Simulation summary

formula	symmetry	system	functional	remark	result
Cs2NaPt3RhTe6	R-3m, rhombohedral	temperature: 300, bands: hse06, carriers: holes, doping: 19	strained cells' levels (r²SCAN, without spin-orbit coupling)	-	hole deformation potential 1.7 eV
Ni6Si2B	P-62m, hexagonal	(11-20) surface, non-spin-polarized	r²SCAN	-	surface energy γ 2.38 J m⁻²
Ti3InO	Pm-3m, cubic	-	r²SCAN	the magnetic order is undecided	highest magnetic moment on any atom 0.63 Bohr magnetons; net magnetization 0.49 T; magnitude of the spin polarization at the Fermi level 15 %; energetic preference for ferromagnetism over the lowest-lying alternative ordering 3.4 meV per magnetic atom
Na3Mg3Sc3TeSe8	Cm, monoclinic	-	r²SCAN	-	net magnetic moment μ 0.00 μB per atom
DyCuCd	P-62m, hexagonal	-	phonons alone in r²SCAN, at 300 K	-	electron mean free path λ at room temperature (r2SCAN) 7.2 nm
LiPd3H4	Pbam	-	linear response in PBEsol	-	electron-phonon interaction constant λ 0.87
ZnGa2SnAs4	I-4, tetragonal	-	HSE	-	theoretical band gap 0.85 eV
KNaZnIn2O5	P3m1, trigonal	-	r²SCAN	-	shear elastic modulus 56 GPa; elastic modulus (E) 144 GPa
Na2InAlSn4	Cc, monoclinic	-	HSE	-	theoretical band gap 0.74 eV
LiGa2Al4SnAs7	R3m, rhombohedral	-	r²SCAN	-	shear elastic modulus 32 GPa; elastic modulus (E) 81 GPa
CaAl2S3	C2/m, monoclinic	-	r²SCAN	-	ΔE_f -1.42 eV per atom
TaPtAl	F-43m, cubic	temperature: 300	HSE	-	κ_L along the highest-κ_L direction (BTE, HSE06, 300 K) 62.39 W/(m K); isotopically pure mean κ_L at room temperature (HSE06, BTE) 63.35 W/(m K); 4-phonon scattering normalised by total scattering for heat-transporting modes at room temperature (phonon Boltzmann equation, HSE06 hybrid DFT) 6.4 %; phonon mean free path at 50% cumulative lattice thermal conductivity at room temperature (BTE, HSE06) 168.1 nm; lattice thermal conductivity κ_a at room temperature (Boltzmann transport, HSE06 hybrid functional) 62.39 W/(m K); κ_ph,b (300 K, HSE06 BTE) 62.39 W/(m K)
γ-MnS	P63mc	-	r²SCAN+rVV10, with HSE06's ε∞	-	ω_max(Γ) with LO–TO splitting 355 cm-1
Al3CrO6	R3, rhombohedral	-	r²SCAN	-	highest magnetic moment on any atom 2.40 Bohr magnetons; net magnetization 0.00 T; energetic preference for ferromagnetism over the lowest-lying alternative ordering -2 meV per magnetic atom
TaMn	Pm-3m, cubic	-	r²SCAN	-	D_calc 13.87 g/cc; energy above the convex hull of competing phases -50 meV per atom; energy of cohesion 5.72 eV per atom; total DOS at the Fermi energy 0.22 per eV per atom
CuBe2CrO4	P-3m1	temperature: 300	r²SCAN+U	-	r2SCAN+U BTE 4ph share of heat-carrying phonon scattering at room temperature 5.7 %; thermal-conductivity-weighted median phonon mean free path Λ_50 at room temperature (Boltzmann transport, r2SCAN with Hubbard U) 61.2 nm